{"compound": "MoP (molybdenum phosphide)", "space_group": "P-6m2", "system": "Si solute, chemical potentials bounded by the elemental phases or spontaneous vacancy formation, competing compounds not considered", "method": "RPBE on r2SCAN geometries", "remark": "the same calculation in r2SCAN missed its lab check", "activation energy for P-vacancy-mediated diffusion at equilibrium under Mo-rich conditions, referenced to the most stable site [eV]": 3.38, "P-rich equilibrium activation enthalpy of diffusion via V_P, with its most stable site as the zero of energy [eV]": 4.64}